Simulation summary

optB88-vdW run on trigonal TiZrHfN3 (P3m1), V(Ti)^{0}, 24-atom cell, from the pure elements (remark: doubtful: it includes the strain energy of another functional's geometry) finished: energy of formation = 3.13 eV